tetragonal La₂Cu₃AgGe₄ (P4̄m2, tetragonal)
functional: r²SCAN
electric field gradient (EFG) Vzz at lanthanum nuclei: 3.83 ×10²¹ V/m²
EFG asymmetry parameter η at the La site: 0.04
abs(CQ) for La: 19.1 MHz
highest zero-field quadrupole resonance frequency of the La nuclei: 4.09 MHz
electric field gradient (EFG) Vzz at silver nuclei: -1.73 ×10²¹ V/m²
EFG asymmetry parameter η at the Ag site: 0.00

tetragonal Er₂Ni₂Sn (P4/mbm, tetragonal)
functional: r²SCAN
electric field gradient (EFG) Vzz at nickel nuclei: 8.02 ×10²¹ V/m²
EFG asymmetry parameter η at the Ni site: 0.31
abs(CQ) for Ni: 31.4 MHz
highest zero-field quadrupole resonance frequency of the Ni nuclei: 16.0 MHz
electric field gradient (EFG) Vzz at tin nuclei: 10.4 ×10²¹ V/m²
EFG asymmetry parameter η at the Sn site: 0.00